Computed values

At the PBEsol level, Zr6PdSe2 [P-62m] shows a compression modulus of 132 GPa. At the r2SCAN level, S4SnTi [P-4m2, tetragonal] shows an orientationally averaged effective hole mass (harmonic average) of 0.616 mₑ. According to WC, AgAl3Cu [Imm2, orthorhombic] has a calculated energy band gap of 0.00 eV. According to PET-OMat-S (machine-learned potential), BiCo2O6Sb [R-3, rhombohedral] has an elastic stiffness c44 of 52.36 GPa, an isotropic Poisson ratio (VRH) of 0.301, an aggregate compressional wave velocity VP of 5.484 km/s, a transverse sound velocity vt of the polycrystalline aggregate of 2.927 km/s and a Debye temperature ΘD from the average sound velocity of 407.9 K.